{"compound": "CsAg2HfF8", "space_group": "C2/m", "method": "DFT (r2SCAN)", "mean Bader charge on cesium atoms [e]": 0.94, "mean Bader charge on silver atoms [e]": 1.03, "mean Bader charge on hafnium atoms [e]": 2.91, "mean Bader charge on fluorine atoms [e]": -0.74}
{"compound": "LiRh3Cd4", "space_group": "I4/mmm", "method": "DFT (r2SCAN)", "mean Bader charge on lithium atoms [e]": 0.86, "mean Bader charge on rhodium atoms [e]": -0.53, "mean Bader charge on cadmium atoms [e]": 0.19}
{"compound": "C₁₀H₈N₂O₄Zn", "space_group": "P-1", "method": "r2SCAN+rVV10", "mean Bader charge on nitrogen atoms [e]": -0.74, "mean Bader charge on hydrogen atoms [e]": 0.10, "mean Bader charge on zinc atoms [e]": 1.42, "mean Bader charge on carbon atoms [e]": 0.33, "mean Bader charge on oxygen atoms [e]": -1.00}
{"compound": "C₂₄H₂₂Cu₂I₂N₄", "space_group": "P-1", "method": "r2SCAN+rVV10", "mean Bader charge on nitrogen atoms [e]": -1.32, "mean Bader charge on hydrogen atoms [e]": 0.06, "mean Bader charge on copper atoms [e]": 0.44, "mean Bader charge on carbon atoms [e]": 0.16, "mean Bader charge on iodine atoms [e]": -0.46}
{"compound": "LaPdAl4Ge2", "space_group": "R-3m", "method": "DFT (r2SCAN)", "mean Bader charge on lanthanum atoms [e]": 1.50, "mean Bader charge on palladium atoms [e]": -3.78, "mean Bader charge on aluminum atoms [e]": 1.70, "mean Bader charge on germanium atoms [e]": -2.26}
{"compound": "SrCu₄F₁₂", "space_group": "Im-3", "method": "DFT (r2SCAN)", "mean Bader charge on strontium atoms [e]": 1.72, "mean Bader charge on copper atoms [e]": 1.64, "mean Bader charge on fluorine atoms [e]": -0.69}
{"compound": "Rb₃Am(PO₄)₂", "space_group": "P-3m1", "method": "DFT (r2SCAN)", "mean Bader charge on rubidium atoms [e]": 0.88, "mean Bader charge on americium atoms [e]": 2.21, "mean Bader charge on phosphorus atoms [e]": 3.85, "mean Bader charge on oxygen atoms [e]": -1.57}
{"compound": "SrCa2SnBr8", "space_group": "P2/m", "method": "r2SCAN+rVV10", "mean Bader charge on strontium atoms [e]": 1.60, "mean Bader charge on calcium atoms [e]": 1.58, "mean Bader charge on tin atoms [e]": 1.23, "mean Bader charge on bromine atoms [e]": -0.75}
{"compound": "Sr₃Ir₄Si₄", "space_group": "I-43m", "method": "DFT (r2SCAN)", "mean Bader charge on strontium atoms [e]": 1.37, "mean Bader charge on iridium atoms [e]": -1.68, "mean Bader charge on silicon atoms [e]": 0.65}
{"compound": "Hf₆Fe₅Rh", "space_group": "Immm", "method": "DFT (r2SCAN)", "mean Bader charge on hafnium atoms [e]": 1.33, "mean Bader charge on iron atoms [e]": -1.23, "mean Bader charge on rhodium atoms [e]": -1.83}
{"compound": "BaPtBi₃", "space_group": "Pmn2₁", "method": "r2SCAN+rVV10", "mean Bader charge on barium atoms [e]": 1.27, "mean Bader charge on platinum atoms [e]": -1.00, "mean Bader charge on bismuth atoms [e]": -0.09}
{"compound": "C₁₀H₂₄ClGaN₂O₂", "space_group": "P-1", "method": "r2SCAN+rVV10", "mean Bader charge on nitrogen atoms [e]": -1.13, "mean Bader charge on hydrogen atoms [e]": 0.03, "mean Bader charge on gallium atoms [e]": 1.82, "mean Bader charge on carbon atoms [e]": 0.29, "mean Bader charge on oxygen atoms [e]": -1.21, "mean Bader charge on chlorine atoms [e]": -0.66}
{"compound": "SrCu3Ge2", "space_group": "C2/m", "method": "DFT (r2SCAN)", "mean Bader charge on strontium atoms [e]": 1.37, "mean Bader charge on copper atoms [e]": -0.09, "mean Bader charge on germanium atoms [e]": -0.54}
{"compound": "Pa₂TeO₈", "space_group": "C2/m", "method": "DFT (r2SCAN)", "mean Bader charge on protactinium atoms [e]": 3.06, "mean Bader charge on tellurium atoms [e]": 3.52, "mean Bader charge on oxygen atoms [e]": -1.21}
{"compound": "Sr₃Zn₂In", "space_group": "Cmmm", "method": "DFT (r2SCAN)", "mean Bader charge on strontium atoms [e]": 1.25, "mean Bader charge on zinc atoms [e]": -1.19, "mean Bader charge on indium atoms [e]": -1.39}
{"compound": "GeAt₂", "space_group": "R-3m", "method": "r2SCAN+rVV10", "mean Bader charge on germanium atoms [e]": 0.58, "mean Bader charge on astatine atoms [e]": -0.29}
{"compound": "C24H32CuN4O6", "space_group": "P-1", "method": "r2SCAN+rVV10", "mean Bader charge on nitrogen atoms [e]": -1.33, "mean Bader charge on hydrogen atoms [e]": 0.14, "mean Bader charge on copper atoms [e]": 1.18, "mean Bader charge on carbon atoms [e]": 0.30, "mean Bader charge on oxygen atoms [e]": -1.26}
{"compound": "La₂Ni₄Ga₃", "space_group": "Cmce", "method": "DFT (r2SCAN)", "mean Bader charge on lanthanum atoms [e]": 1.30, "mean Bader charge on nickel atoms [e]": -0.55, "mean Bader charge on gallium atoms [e]": -0.13}
{"compound": "SrVSeO₆", "space_group": "P-31c", "method": "DFT (r2SCAN)", "mean Bader charge on strontium atoms [e]": 1.72, "mean Bader charge on vanadium atoms [e]": 2.20, "mean Bader charge on selenium atoms [e]": 2.85, "mean Bader charge on oxygen atoms [e]": -1.13}
{"compound": "C₁₁H₁₆O₅", "space_group": "P-1", "method": "r2SCAN+rVV10", "mean Bader charge on carbon atoms [e]": 0.45, "mean Bader charge on hydrogen atoms [e]": 0.05, "mean Bader charge on oxygen atoms [e]": -1.16}
{"compound": "Ni₁₂AlSb₃", "space_group": "P4/mmm", "method": "DFT (r2SCAN)", "mean Bader charge on nickel atoms [e]": -0.25, "mean Bader charge on aluminum atoms [e]": 1.95, "mean Bader charge on antimony atoms [e]": 0.34}
{"compound": "bismuth zinc titanate", "space_group": "I4mm", "method": "DFT (r2SCAN)", "mean Bader charge on bismuth atoms [e]": 1.95, "mean Bader charge on zinc atoms [e]": 1.34, "mean Bader charge on titanium atoms [e]": 2.27, "mean Bader charge on oxygen atoms [e]": -1.25}
{"compound": "Y₃Co₂Ga₃", "space_group": "Cmcm", "method": "DFT (r2SCAN)", "mean Bader charge on yttrium atoms [e]": 1.56, "mean Bader charge on cobalt atoms [e]": -0.81, "mean Bader charge on gallium atoms [e]": -1.02}
{"compound": "Ca₂Mg₃Pd₄", "space_group": "Cmce", "method": "DFT (r2SCAN)", "mean Bader charge on calcium atoms [e]": 1.36, "mean Bader charge on magnesium atoms [e]": 1.46, "mean Bader charge on palladium atoms [e]": -1.77}